First-principles data

Compound & Space group & System & Functional & Remark & Result & experimental value \\
\hline
amorphous SiO₂ with 4.1×10¹⁴ OH/cm² & - & inhibitor layer of pyrrole (bound by pyrrole + OH* → C4H4N* + H2O), in-plane cell area 1.45 nm² & ωB97M-V//r²SCAN+rVV10 & r2SCAN+rVV10 missed its lab check on layers' densities and losses; one patch of a glass that a learned potential made; the slab has a lower form; this layer may not form & incremental reaction energy per molecule from 0 to 0.7 molecules per nm² 0.29 eV; incremental reaction energy per molecule from 0.7 to 1.4 molecules per nm² 0.33 eV; incremental reaction energy per molecule from 1.4 to 2.1 molecules per nm² 0.51 eV & - \\
decomposition of adsorbed SiClOC(CH₃)(CHC(CH₃)(O)) to adsorbed acetylacetonate and adsorbed SiCl on the silicon-terminated (011) face of RhSi in the MnP structure (indexed with b < a < c) & - & acac: acetylacetonate & rev-vdW-DF2 & - & transition-state O–Si bond length for the bond being broken 2.27 Å; transition-state imaginary-mode wavenumber with immobile slab atoms, sign dropped 85 cm-1; Bader charge on the adsorbate in the transition state (net) -0.47 e; ΔE_ZPE‡ for the forward reaction -0.07 eV & - \\
clean Ru(0001) surface & - & reaction Hf(OtBu)4 → Hf(OtBu)3* + OtBu* (Hf(OtBu)4 = tetrakis(tert-butoxo)hafnium) at a full inhibitor layer of butanal (bound by butanal → C4H7O* + ½ H2; 3.8 per nm²), supercell area 1.57 nm², p_gas = 10 Pa & transition-state theory on r²SCAN+rVV10 & not checked against measurements; the inhibitors move aside, over an unknown barrier; with estimated vibrations & lg(A/s⁻¹) for the forward reaction of the adsorbed reactant, T = 250 °C 11.8; common logarithm of the forward reaction rate coefficient (per second, from the adsorbed state) at 250 °C -16.9 & - \\
zinc blende Ga0.75Sc0.25N with La on 16.7% of the cation sites & - & stress-free, one quasi-random Ga28Sc12La8N48 cell & r²SCAN & the same calculation in HSE06 missed its lab check & calculated band gap Eg (counting any defect levels) 2.0 eV & - \\
4H-CSi & - & (Hᵢ + Cl_C) complex, 4H polytype, charge +1, spin 1/2, on the quasi-cubic site of C, about C1 symmetry, nucleus: C with 4 Si at 1.86 to 1.89 Å, 4.36 Å from the atom with the most spin & r²SCAN on HSE06 geometries & in a test radical the isotropic part was over 25% off the all-electron value & A_iso(¹³C) 44.4 MHz; dipolar ¹³C hyperfine coupling constant T (A∥ = a_iso + 2T) 0.99 MHz & - \\
LaPPd & P6₃/mmc, No. 194 & - & r²SCAN & - & a-axis lattice constant 4.276 Å; c 8.011 Å & a = 4.269, c = 7.909 Å (Ni2In type) \\
PtAl2 & Fm-3m & (100) surface, outer planes as cut: Pt/Al2/Pt/Al2 at depths of 0.0/1.5/3.0/4.4 Å & RPBE//rev-vdW-DF2 & not checked against measurements & workfunction 4.3 eV & - \\
Al2O3 on In-terminated InAs(001) & - & In atom (bonded to 2 O at 2.05 to 2.10 Å and 2 As at 2.61 to 2.62 Å; 0.7 Å into the InAs from the interface) in a stack & r²SCAN ΔSCF on HSE06 geometries & atoms' shifts narrowly missed their lab check; one small model of the interface & In 3d chemical shift from the average binding energy in the bulk-like region of the InAs 0.10 eV & - \\
electron-induced dipolar dissociation of gaseous HCS into S⁻ and CH⁺ & - & - & ωB97M-V//ωB97X-D3(BJ) & not checked against measurements & thermodynamic energy threshold E_thr at 0 K 14.57 eV & - \\
anatase TiO2 with 1 W for Ti and 2 N for O in 8 formula units & - & lowest arrangement found, stress-free, space group Cm & r²SCAN+rVV10 & not checked against measurements & mean distance between titanium and its coordinating neighbours 1.954 Å; minimum Ti bond distance d_min 1.845 Å; effective CN of Ti atoms 5.9; largest Ti displacement magnitude u_max from ideal positions 0.16 Å; mean distance between tungsten and its coordinating neighbours 1.904 Å; minimum W bond distance d_min 1.775 Å & - \\
the aqueous oxidation of the Ge-Ge bond of Ge(GeH3)(SiH3)(OH)-GeH3 (a cluster model of SiGe) by HO2⁻ & - & 3 further explicit waters, etchant at 1 mol/L, an alternative to the lowest path found, multistep oxidation & ωB97M-V/C-PCM//B3LYP-D4 & this method missed its lab check; rough, as a constrained structure stands in for a saddle; ωB97M-V's barriers for Ge and SiGe are far above those from measured etch rates & Gibbs free energy of activation ΔG‡ at 25 °C for the greatest climb from the reactants or any previously reached minimum 73.2 kJ mol⁻¹ & - \\
3-cation-layer free-standing (101̄0) slab of hexagonal wurtzite GaN (P63mc) & - & unpassivated & one-shot HSE06 on r²SCAN+rVV10 orbitals and geometries & not checked against measurements & surface energy γ (mean of both faces) 1.8 J m-2; energy relative to bulk wurtzite (P63mc) 605.2 meV per cation & - \\
Si–N bond rupture upon H₃PO₄ attack on the silicon nitride model compound Si(NH₂)₃-N(SiH₃)₂ in aqueous media & - & with 3 extra explicit water molecules and 1 M etchant, via an associative route & PBE0-D3(BJ)/SMD//B3LYP-D4 & this method missed its lab check & free energy of the pre-reaction complex with respect to the isolated reactants at 25 °C -13.9 kJ mol⁻¹; G(TS1) − G(separated reactants) for Si–O formation at 25 °C 6.0 kJ mol⁻¹; relative Gibbs energy of intermediate 1 (adduct, 25 °C, separated reactants = 0) -26.0 kJ mol⁻¹; ΔG(separated reactants → TS2) at 25 °C with 2 H transfers in TS2 -18.8 kJ mol⁻¹; Gibbs energy ΔG of the 2nd intermediate (addition complex) relative to the infinitely separated reactants at 25 °C -73.5 kJ mol⁻¹; free energy at 25 °C of the third activated complex (2 hydrogen transfers) with the separated reactants taken as zero -40.6 kJ mol⁻¹ & - \\
wurtzite BeO & P63mc & interstitial B & r²SCAN & - & Bader charge of the B atom in charge state +1 0.77 e; Bader charge of the B atom in charge state 0 0.01 e; Bader charge of the B atom in charge state -1 -0.69 e; Bader charge of the B atom in charge state -3 -2.23 e & - \\
In/Cl co-substituted TiO₂ (α-PbO₂ type, 8 f.u., 2 In replacing Ti and 2 Cl replacing O) & - & lowest-energy configuration found, zero stress & r²SCAN+rVV10 & this method missed its lab check; the α-PbO2-type cell is partly reconstructed; these methods wrongly put other TiO2 phases below rutile; the α-PbO2-type cell's phonons weren't tested & energy difference ΔE relative to the rutile structure 29.6 meV per formula unit & - \\
N₂H₄* → NH₂NH* + H* on Mo(110) already carrying 7.1 × 10¹⁴ NH/cm² & - & slab cell with a surface area of 1.12 nm² & harmonic transition-state theory on r²SCAN+rVV10//rev-vdW-DF2 & the same calculation in rev-vdW-DF2 missed its lab check on clean surfaces' barriers; the layer has a lower arrangement that the search missed; the layer rearranges into a higher form than its reference, and a lower one may exist; the search may have missed a lower arrangement of the layer; any barrier to entering the layer is left out & log₁₀ of the reaction probability per gas-surface collision at 300 °C, without blocking by the layer 0.0 & - \\
a free-standing (011) film of 8 cation layers cut from polar orthorhombic (Pca21) HfO2 & - & polar axis c, 1×2 cell, with 3 × (F⁻ added on the positive face and O replaced by F on the negative face) per 74 Å² cell & r²SCAN on r²SCAN+rVV10 geometries & not checked against measurements; includes the effect of the field from its faces' net charge; it may have no barrier to the lower form; rough, as the bare film leaves this phase; only metastable & reaction energy per pair of surface charges added to the bare film, consuming HF and releasing H₂O (negative = favorable) -2.199 eV & - \\
Si(111) surface covered with SiO₂ & - & Si dangling bond (backed by three Si, a centre of the Pb family) near the interface, 0.8 Å from interface 2 on the Si side & HISS & one site in one model; the same calculation in HSE06 failed its lab check & effective correlation energy U (negative for negative-U behavior), charge state 0 1.11 eV & - \\
(0001) LaF₃ surface & - & reaction La(CH3COO)* + F* + CH3COOH(g) → La(CH3COO)2* + HF(g) at a top La atom (originally bonded to 9 F), 1.33 nm² slab cell & ωB97M-V//r²SCAN+rVV10 & not checked against measurements & ligand uptake energy (negative = exothermic) -0.29 eV & - \\
SrOs2P2 & I4/mmm & r2SCAN structure & GGA-PBEsol & - & average carrier speed at the Fermi level 5.23 ×10⁵ m/s & - \\
a-InGaZnO₄ at a low density of 5.24 g/cm³ & - & Zn atom (bonded to 4 O at 1.92 to 2.12 Å), pristine structure from quench run 8 & r²SCAN with semicore states & such values missed their lab check; a learned potential made the glass & ⁶⁷Zn NQCC (C_Q) 37.4 MHz & - \\
Si(100)(2×1)-H, one H atop each dimer atom & - & etch step (*Si)2SiF2 + H2O(g) → (*Si)SiF2(OH) + *SiH (H2O breaking the Si-Si back bond; once the site has reacted with 1 HF), 1.18 nm² slab cell & transition-state theory on ωB97M-V//r²SCAN+rVV10 with a CCSD(T) cluster correction & r2SCAN+rVV10 missed its lab check on barriers & lg(r/s⁻¹) per free surface site at 25 °C, starting from the gas at a pressure of 1 Torr -19.2; lg(r/s⁻¹) per free surface site at 250 °C, starting from the gas at a pressure of 1 Torr -10.2; lg(r/s⁻¹) per free surface site at 600 °C, starting from the gas at a pressure of 1 Torr -5.3; log10 k_ads→TS (s⁻¹) at 25 °C, adsorbed state as reactant -13.2; log10 k_ads→TS (s⁻¹) at 250 °C, adsorbed state as reactant -2.9 & - \\
bare Cu(111) as against amorphous SiO₂ with 4.1 × 10¹⁴ OH/cm² & - & initial uptake of tetraisopropoxohafnium after the inhibitor acetylacetone (enol) (100 Pa; a full layer wherever it stays), precursor supplied at 10 Pa & transition-state theory on rev-vdW-DF2//r²SCAN+rVV10 (no better than guessing on published processes) & this method missed its lab check on sticking probabilities; first steps on ideal surfaces, not a film's selectivity; one patch of a glass that a learned potential made; the limits are for a further step that takes 1 s or no time; the slab has a lower form; this approach missed its lab check on selectivity & lower limit of the common logarithm of the Cu(111)-to-SiO₂ uptake-rate ratio at 150 °C -2.8; lower limit of the common logarithm of the Cu(111)-to-SiO₂ uptake-rate ratio at 250 °C -3.8; lower limit of the common logarithm of the Cu(111)-to-SiO₂ uptake-rate ratio at 350 °C -4.3; upper limit of log10(R_Cu(111)/R_SiO₂) for uptake at 150 °C 0.0; upper limit of log10(R_Cu(111)/R_SiO₂) for uptake at 250 °C -0.7; upper limit of log10(R_Cu(111)/R_SiO₂) for uptake at 350 °C -1.6 & - \\
Co & Fm3̄m, No. 225 & Fᵢ, ferromagnetic, most stable site, F taken from F2 gas & r²SCAN on rescaled RPBE geometries & not checked against measurements; this functional tends to overestimate metals' moments & solution energy E_sol excluding zero-point energy 0.82 eV; ZPE-corrected solution energy (ZPE from RPBE) 0.85 eV & - \\